First-principles data

r2SCAN+rVV10 predicts that TlPmGeCl6 (space group P-31c) has a heat of formation of -1.75 eV atom⁻¹.